Ba2NiF6 (I4/mmm): theory against experiment

### Néel temperature
| source | value | notes |
|---|---|---|
| r²SCAN+U fit to orders, Monte Carlo | 76 K | calculated |
| r²SCAN+U | 76 K | calculated |
| measured | 93 K | - |

### Lattice constant c
| source | value | notes |
|---|---|---|
| r²SCAN | 16.12 Å | calculated |
| measured | 16.341 Å | tetragonal |

### Lattice constant a
| source | value | notes |
|---|---|---|
| r²SCAN | 4.065 Å | calculated |
| measured | 4.054 Å | tetragonal |